Calculated properties

1. trigonal CaLaIrCu (space group No. 156): PET-OMat-S (machine-learned potential) E_f -0.40 eV per atom
2. rhombohedral ordered K1.5Li1.5P (space group No. 166): GAM (remark: doubtful: it includes the strain energy of another functional's geometry) E_f -0.16 eV per atom